Calculated properties

Formula  Space group  Case  Functional  Remark  Result
Ca2Pt3PdGe4  P-4m2, tetragonal  neutral germanium-site vacancy (V_{Ge}) (site 1 of 3), 30-atom cell, chemical potentials of the pure elements  DFT-r2SCAN  doubtful  formation enthalpy 1.14 eV
Ti4CuGaN2  P-6m2, hexagonal  manganese at the copper position (Mn_{Cu}), substitution level 1/4  GAM  -  D(E) averaged from about 0.4 eV below to about 0.4 eV above EF 0.594 states/eV per atom; spin polarization P close to the Fermi level -3.83 %; total spin moment per cell 3.28 Bohr magnetons; maximum local spin moment 3.903 Bohr magnetons
CuBiSeTe  -  nanosheet  vdW-DF3-opt2  -  electron affinity (EA) 4.88 eV
SrMg6Au4  P-6m2, hexagonal  neutral gold-site vacancy (V_{Au}) (9-fold site), calculated in a cell of 33 atoms  DFT-r2SCAN  -  average outward displacement of the defect's nearest neighbors -0.002 angstrom; largest host-atom relaxation distance 0.041 angstrom
Co3Ni4Al7  P4mm, tetragonal  iron at the aluminum position (Fe_{Al}) (site 1 of 7), 7.14% Fe-doped  v2-sregTM  doubtful: the cells may be in different spin or electronic states, so their differences needn't come from the stated change  D(E) averaged from about 0.4 eV below to about 0.4 eV above EF 0.500 states/eV per atom; total spin moment per cell 6.318 Bohr magnetons
silver aluminium diselenide (AgAlSe2)  P42/m, tetragonal  silicon at the aluminum position (Si_{Al}), substitution level 1/8  DFT-r2SCAN  -  total spin moment per cell 1 Bohr magnetons; maximum local spin moment 0.232 Bohr magnetons
Sc4GaN5  Immm, orthorhombic  (010) facet, slab thickness = 8.9 Å  optPBE-vdW  -  E_vac − E_VBM 4.08 eV
SnPtSe4  P-3m1, trigonal  tungsten at the tin position (W_{Sn}), substitution level 1/4  PET-OMAD-S (machine-learned potential)  doubtful: it includes the strain energy of another functional's geometry  substitution energy 0.35 eV
CsCl-type nickel monoaluminide  -  silver at the nickel position (Ag_{Ni}), substitution level 1/16  AM05  -  D(E) averaged from about 0.4 eV below to about 0.4 eV above EF 0.420 states/eV per atom
K4AuCuAs2  C2/m  neutral K vacancy, 32-atom cell, from the pure elements  r²SCAN+SOC  doubtful: it includes the strain energy of another functional's geometry  formation enthalpy 1.40 eV
Be3CdZn2Te6  P3m1, trigonal  -  DFT-HSE06  -  calculated widest DOS gap near the Fermi level EF 2.104 eV; calculated E_LUMO − E_HOMO 2.104 eV
HgTlCl  P4/nmm  (100) surface, 8.7 Å film  HSE12  -  electron affinity (EA) 3.38 eV
6R-tantalum disulphide  -  carbon at the sulfur position (C_{S}) (site 3 of 4), substitution level 1/16  vdW-DF-C09  doubtful: it includes the strain energy of another functional's geometry  substitution energy 3.85 eV
WPd4  R-3m, rhombohedral  (10-11) facet, slab thickness = 4.8 Å  DFT-HSE06  doubtful: it includes the strain energy of another functional's geometry  surface energy σ 1.76 J/m2
InGaPAs  Pmm2, orthorhombic  -  DFT-r2SCAN  -  volume per atom 24.2 A^3/atom
Hf11TiN16  Pm  -  DFT-HSE06  -  mean separation ⟨d⟩ between hafnium and its 6 closest neighbors 2.218 angstrom; mean separation ⟨d⟩ between titanium and its 6 closest neighbors 2.154 angstrom
Ba2NiCu  R3m  (11-20) surface, 6.4 Å film  SOGGA  doubtful: it includes the strain energy of another functional's geometry  surface energy σ 0.59 J/m2
L12-ordered CoPt3  -  hafnium at the cobalt position (Hf_{Co}), substitution level 1/8  DFT-PBEsol  -  D(E) averaged from about 0.4 eV below to about 0.4 eV above EF 1.293 states/eV per atom; spin polarization P close to the Fermi level -42.84 %; total spin moment per cell 19.39 Bohr magnetons; maximum local spin moment 2.002 Bohr magnetons
Fe5Pd7  C2/m  (100) surface, 13.2 Å film  DFT-r2SCAN  -  net magnetic moment μ 1.52 μ_B/atom
Rb2MnHgCl6  Fm-3m, cubic  (100) facet, slab thickness = 10.8 Å  MACE-MPA-0 (machine-learned potential)  not the ground state  surface energy σ 0.14 J/m2
Zr5FePt2  Pbam  (100) surface, 3.6 Å film  PET-OMat-S (machine-learned potential)  -  surface energy σ 1.30 J/m2
Mn4FeGe3  P-31m, trigonal  neutral iron-on-germanium antisite defect (Fe_{Ge}), calculated in a cell of 32 atoms  DFT-r2SCAN  -  average outward displacement of the defect's nearest neighbors -0.029 angstrom; largest host-atom relaxation distance 0.183 angstrom
Ca4In2O  I41/amd, tetragonal  (001) facet, slab thickness = 6.8 Å  HISS  -  calculated electronic band gap 0.00 eV
Nb3W3Mo2  R-3m  neutral Mo-on-W antisite (next to 6 Nb and 2 W), 32-atom cell, from the pure elements  DFT-PBEsol  -  formation enthalpy -0.13 eV
TiCoPdGa  F-43m, cubic  -  PBEsol+DMFT  -  largest paramagnetic-state d-shell local moment at long times 0.734 Bohr magnetons; highest instantaneous on-site magnetic moment of the d electrons 1.582 Bohr magnetons
CsMgBi  P4/nmm, tetragonal  (100) facet, slab thickness = 12.5 Å  TM  -  electron affinity (EA) 2.65 eV
V3PO7  -  (11-20) surface slab, around 8 Å in thickness, indices relative to the ordered structure's axes, outermost V exchanged for Mn  PBEsol+DMFT  -  largest paramagnetic-state d-shell local moment at long times 4.826 Bohr magnetons; highest instantaneous on-site magnetic moment of the d electrons 4.845 Bohr magnetons
Ca4AsP7  Cm, monoclinic  -  DFT-r2SCAN  doubtful: the cells may differ in a second way, such as a distortion that only some of them made, so their differences needn't come from the stated change  incompressibility 57 GPa
Rb2Ag2SeTe  P-6m2, hexagonal  neutral silver-on-tellurium antisite defect (Ag_{Te}), calculated in a cell of 24 atoms  DFT-r2SCAN  doubtful  total spin moment per cell 0.333 Bohr magnetons; maximum local spin moment 0.026 Bohr magnetons
BaPdP  I41md, tetragonal  (100) facet, slab thickness = 8.7 Å  rev-vdW-DF2  -  work function φ 2.87 eV
Mn3Co8Si5  Pm-3m  Ni substituting for Mn, 1 in 6  DFT-PBEsol  -  D(E) averaged from about 0.4 eV below to about 0.4 eV above EF 0.503 states/eV per atom; spin polarization P close to the Fermi level 3.58 %; total spin moment per cell 29.57 Bohr magnetons; maximum local spin moment 2.985 Bohr magnetons
rhombohedral silver fulminate (AgNCO)  -  silicon at the carbon position (Si_{C}), substitution level 1/6  DFT-PBEsol  -  lattice parameter c 5.648 angstrom; average distance from the dopant site to its nearest neighbor 1.613 angstrom; relative change in volume per atom 6.312 %